First-principles data

Within PET-OMat-S (machine-learned potential), AuAlTe2 (P3m1) is found to have a frequency of the lowest Γ-point optical mode (negative values denote imaginary frequencies) of 31.67 cm⁻¹. N<sub>5</sub>Sc<sub>3</sub>Y<sub>2</sub> (Immm, no. 71) was studied in GGA-PBEsol, where its frequency of the lowest Γ-point optical mode (negative values denote imaginary frequencies) equals 140.4 cm⁻¹. Cu<sub>4</sub>OS (P-43m, no. 215) was studied in SevenNet-0 (machine-learned potential), where its frequency of the lowest Γ-point optical mode (negative values denote imaginary frequencies) equals -33.66 cm⁻¹. Within PET-OMAD-S (machine-learned potential), C<sub>3</sub>NbTa<sub>2</sub> (Immm, no. 71) is found to have a frequency of the lowest Γ-point optical mode (negative values denote imaginary frequencies) of 90.78 cm⁻¹.